Calculated properties

DFT-r2SCAN predicts that an O atom (bonded to 1 Ga and 3 Zn; 3.19 Å from the defect) at an O vacancy holding one H (charge -1; as H on metal; the missing O was bonded to 2 Ga and 1 Zn; nearest metals Zn at 1.6 Å, Ga at 1.8 Å, Zn at 3.0 Å, Ga at 3.2 Å and Zn at 3.3 Å) in amorphous oxide of Ga and Zn in the atomic ratio 1:2 (remark: such values missed their lab check; a learned potential made the glass; metals trap two of the electrons, and in HSE06 such forms are almost never as stable as charge +1) has a ¹⁷O quadrupolar coupling constant C_Q of 3.12 MHz and a quadrupolar asymmetry of 0.63.
ωB97M-V//r2SCAN+rVV10 gives the reaction O-H* + Ti(NMe2)4 → O-Ti(NMe2)3* + HNMe2 (first ligand exchange) on amorphous Ta2O5 with 4.7 OH groups per square nanometer (A = 1.27 nm² per surface cell) (remark: not checked against measurements; one patch of a glass that a learned potential made) an adsorption energy before reaction (negative if bound) of -1.45 eV, an energy change on going from the separated reactants to the separated products of -1.79 eV, an energy of reaction from isolated reactants to isolated products, at the best site identified of -1.90 eV, an energy change from separated reactants to products still adsorbed on the surface of -2.22 eV and a desorption energy of the gaseous product of 0.43 eV.
DD-r2SCAN gives the B(Si)–V(Si) center in zinc-blende SiGe (ordered alloy, ground-state structure in each charge state) (remark: the spin is unsure; the pair may not be bound; not checked against measurements) a relaxation volume in charge state -2 with the Fermi level at the valence band maximum of -26.0 Å³, a charge-state -2 relaxation volume, Fermi level pinned to the conduction band edge of -20.7 Å³, a minimum dE_f/dε over defect orientations for biaxial tensile strain in the (001) plane, q = -2, EF at the VBM of 140 meV/%, an upper bound over defect orientations of the formation energy change per unit tensile biaxial strain in the (001) plane, charge -2, Fermi level at VBM of 204 meV/%, a dE_f/dε for uniaxial stress ∥ [110] (ε > 0 in tension, q = -2, EF = E_VBM, min. over orientations) of 44 meV/% and a maximum strain derivative of the defect formation energy over orientations, uniaxial tension along [110], charge state -2, Fermi level at the VBM of 101 meV/%.
transition-state theory on r2SCAN+rVV10 gives the reaction O-H* + WCl5 → O-WCl4* + HCl at a full inhibitor layer of acetic acid (bound by AcOH + OH* → C2H3O2* + H2O; 3.4 per nm²) on amorphous SiO2 surface bearing 4.1 OH groups per nm² (lateral cell area 1.45 nm², under 10 Pa of gas) (remark: not checked against measurements; one patch of a glass that a learned potential made; the slab has a lower form; with estimated vibrations) a base-10 logarithm of the per-site net rate in s⁻¹ at 250 °C, assuming no competing reactions of -13.6, a base-10 logarithm of the per-site net rate in s⁻¹ at 400 °C, assuming no competing reactions of -10.6 and a base-10 logarithm of the per-site net rate in s⁻¹ at 550 °C, assuming no competing reactions of -8.7.
r2SCAN+rVV10 gives antipolar orthorhombic (Pbca) ZrO2 with Be on 9.38% of the cation sites and compensating vacancies on 4.69% of the O sites (stress-free, one quasi-random Zr29Be3O61 cell) an average effective coordination number of Be of 3.0, a mean Be bond length of 1.562 Å, an average effective coordination number of Zr of 6.5, a mean Zr bond length of 2.136 Å, an average effective coordination number of O of 3.0 and a mean O bond length of 2.053 Å.
ωB97M-V//ωB97X-D3(BJ) gives the exchange reaction SiH2Cl2(g) + Zn(C2H5)2(g) → SiHCl2CH2CH3(g) + ZnH(C2H5)(g) (remark: not checked against measurements) a H(products) − H(reactants) at 298 K of -46.7 kJ mol⁻¹, a Gibbs free energy of reaction at 100 °C and 1 bar of -43.9 kJ mol⁻¹, a Gibbs free energy of reaction at 200 °C and 1 bar of -43.8 kJ mol⁻¹, a Gibbs free energy of reaction at 300 °C and 1 bar of -43.8 kJ mol⁻¹ and a Gibbs free energy of reaction at 400 °C and 1 bar of -43.9 kJ mol⁻¹.
ωB97M-V//r2SCAN+rVV10 gives the reaction SiH3Me → SiH2Me* + H* (SiH3Me = methylsilane) on amorphous Al2O3 surface bearing 7.2 OH groups per nm² (A = 1.11 nm² per cell) (remark: r2SCAN+rVV10 missed its lab check on barriers; one patch of a glass that a learned potential made; the slab has a lower form) a ΔE‡ relative to the separated reactants of 0.52 eV.
one-shot HSE06 on r2SCAN+rVV10 orbitals and geometries predicts that an unsupported (100) nanosheet comprising 8 cationic layers of t-HfO2 (P42/nmc) (indexed to lattice parameters 3.6, 3.6 and 5.2 Å, both faces N-substituted, each with 1 × (2 N for 3 O) per 37 Å² cell) (remark: not checked against measurements) has a ΔE_bulk of the parent phase relative to the m-phase (P21/c) of 155.5 meV per cation.
ωB97M-V//ωB97X-D3(BJ) gives gaseous SiF3Br (name: bromotrifluorosilane) (remark: not checked against measurements) an adiabatic electron affinity EA_ad of 0.38 eV and an anion vertical electron detachment energy (VEDE) of 2.70 eV.
DFT-r2SCAN predicts that an In atom (bonded to 6 O; to 5 O without the defect; 3.32 Å from the defect) at interstitial H (charge -1; as a hydroxyl; nearest metals In at 2.6 Å, In at 2.7 Å, In at 2.8 Å, In at 2.8 Å and In at 3.1 Å) in amorphous In2O3 (remark: such values missed their lab check, which had only other elements; a learned potential made the glass; it may ionize in a larger cell; metals trap two of the electrons, and in HSE06 such forms are almost never as stable as charge +1; includes a lasting rearrangement of the glass) has a QCC C_Q for In-115 of -188 MHz and a quadrupolar asymmetry of 0.78.
rev-vdW-DF2 gives adsorbed Al(N(CH3)2)Cl on RhAl(110) with mixed Al/Rh termination (remark: this method missed its lab check) a ΔE_form, energy zero set by solid Al and CH4, NH3, HCl and H2 gases of -1.77 eV.
r2SCAN+rVV10 gives the reaction P-O + H2 → P-H + H-O of one molecule with one P-O bond in borophosphosilicate glass with three B and two P to 14 Si (modelled as Si28B6P4O75) (at one 1.57 Å bond picked for a low product, with the attacked P bonded to 4 O, and the leaving O to 1 P and 1 Si at an angle of 163° to the bond) (remark: the glass is a bond-switching model; the highest of 2 saddles; the H passes by way of another atom; a higher saddle may lie on the way) a ZPE(TS) − ZPE(free gas) − ZPE(empty glass) of 0.10 eV.